DFT results

* H-passivated Si(100)-2×1 surface made up of H–Si–Si–H dimers, band of the antisymmetric C-H stretch of CH3 bonded to O (the higher in wavenumber of 2 such; 2 modes per cell) at the reacting site after the step Si-H* + Si(nPr)(OMe)3 → Si-Si(nPr)(OMe)2* + MeOH, slab model with a cell area of 1.2 nm²: GGA-PBEsol (remark: the product may have lower forms) mean length of the stretching bonds 1.104 Å
* the gas-phase reaction Hf(MeCp)2Me(OMe) + H2O → Hf(MeCp)Me(OH)(OMe) + MeCpH: transition-state theory on PBE0-D3(BJ) (remark: not checked against measurements; the barrier from the reactants' complex may be much higher) log10 of the rate per molecule in s⁻¹ under 100 Pa of the co-reactant (200 °C) -5.6, log10 of the rate per molecule in s⁻¹ under 100 Pa of the co-reactant (300 °C) -4.3, log10 of the rate per molecule in s⁻¹ under 100 Pa of the co-reactant (400 °C) -3.3
* reaction MoH(Cp)* → MoH* + (Cp)* on Si-terminated tetragonal MoSi2(112): RPBE//rev-vdW-DF2 (remark: no saddle, and the path may rise further; the top lies below the separated reactants or products) energy of the proposed path's top above the adsorbed reactant 1.46 eV
* InP (F-43m) with Si on 3.7% of the In sites (7.3×10²⁰ cm⁻³), periodic array of neutral dopants, at the undoped r2SCAN+rVV10 lattice, no spin-orbit coupling: HSE06 on r²SCAN geometries (remark: not checked against measurements) number of free electrons per dopant 1, theoretical band gap of the undoped host 1.401 eV
* Lu-substituted polar orthorhombic HfO2 with Lu on 12.5% of cation sites and 3.12% of the O sites vacant to compensate it, fully relaxed, one Hf28Lu4O62 special quasirandom structure (SQS), single-domain, x_1 along the long axis and x_3 along P, with P referenced to fluorite: r²SCAN+rVV10 (remark: not checked against measurements) elastic constant C11 358 GPa, elastic constant C22 394 GPa, elastic constant C33 398 GPa, elastic constant C23 135 GPa, elastic constant C13 118 GPa, elastic constant C12 152 GPa
* In2O3 (amorphous), In atom (bonded to 5 O; to 6 O without the defect; 3.51 Å from the defect) at an O vacancy holding one H (charge +1; as H on metal; the missing O was bonded to 4 In; nearest metals In at 1.8 Å, In at 2.6 Å, In at 2.6 Å, In at 3.6 Å and In at 3.6 Å): LAK on r²SCAN geometries (remark: such values missed their lab check, which had only other elements; a learned potential made the glass; includes a lasting rearrangement of the glass) quadrupole coupling C_Q of ¹¹⁵In 130 MHz
* aqueous-phase deprotonation step [WO(C4H4O6)(OH)2(H2O)] → [WO2(C4H4O6)(OH)]⁻ + H2O + H⁺, ligand, in any protonation state: L-tartrate: LC-ωPBE-D3(BJ)/SMD//B3LYP-D4 with no outer waters and a literature proton hydration energy (remark: the same calculation in ωB97M-V/SMD missed its lab check; the method's mean absolute error on like measurements is 4.1 log units) pKa at 25 °C -0.7
* the gas-phase reaction W(CO)5(OH2) → W(CO)5 + H2O: a collision-limit estimate on CCSD(T)//PBE0-D3(BJ) (remark: not checked against measurements) log10 of an upper bound on the high-pressure rate constant in s⁻¹ (200 °C) 6.9, log10 of an upper bound on the high-pressure rate constant in s⁻¹ (300 °C) 8.6, log10 of an upper bound on the high-pressure rate constant in s⁻¹ (400 °C) 9.7
* amorphous InGaZnO4 of low density (4.75 g/cm³), O atom (bonded to 1 In and 2 Zn; 3.37 Å from the defect) at an O vacancy (charge +2; the missing O was bonded to 3 In and 1 Ga; nearest metals In at 2.4 Å, In at 2.6 Å, Ga at 2.7 Å, In at 3.0 Å and Zn at 3.6 Å): HSE06 on r²SCAN geometries (remark: such values missed their lab check; a learned potential made the glass; the structure isn't a minimum in HSE06; includes a lasting rearrangement of the glass) quadrupole coupling C_Q of ¹⁷O 6.42 MHz
* H-covered InP(001), 2×2 reconstructed, reaction AsH3(g) + H* → AsH2* + H2(g) (exchange with a surface group; the molecule's H atom bonds to the surface group's H atom, and the rest of the molecule stays on the surface) at a surface P atom, 1 H atom per dimer, A_cell = 1.39 nm²: transition-state theory on ωB97M-V//r²SCAN+rVV10 (remark: not checked against measurements) log10 of the rate of crossing the barrier in s⁻¹ (from the gas at 1 Torr, per free site, 400 °C) -10.7, log10 of the rate of crossing the barrier in s⁻¹ (from the gas at 1 Torr, per free site, 550 °C) -8.3, log10 of the rate of crossing the barrier in s⁻¹ (from the gas at 1 Torr, per free site, 700 °C) -6.6, log10 of the rate constant of crossing the barrier in s⁻¹ (from the adsorbed state, 400 °C) -4.1, log10 of the rate constant of crossing the barrier in s⁻¹ (from the adsorbed state, 550 °C) -1.3, log10 of the rate constant of crossing the barrier in s⁻¹ (from the adsorbed state, 700 °C) 0.7
* amorphous In-Ga-Zn oxide (In:Ga:Zn = 10:1:1), O atom (neighbours In at 2.08 Å (which has 4 O), Zn at 2.09 Å (5 O), In at 2.11 Å (5 O), In at 2.52 Å (6 O)), defect-free, quenched sample 3: HSE06 ΔSCF on r²SCAN geometries (remark: not checked against measurements; a learned potential made the glass) core-level O 1s binding-energy shift (relative to its element's mean in the defect-free film) 0.03 eV
* the aqueous cleavage of the Si-N bond of Si(OH)3-NHSiH3 (a cluster model of silicon nitride) by water (helped by ethylenediamine), 3 further explicit waters, etchant at 1 mol/L, an alternative to the lowest path found, associative path: PBE0-D3(BJ)/SMD//B3LYP-D4 (remark: this method missed its lab check; ωB97M-V's Si-N barriers are far below those from measured etch rates) Gibbs energy barrier at 25 °C (largest rise from the reactants or any minimum reached first) 68.7 kJ/mol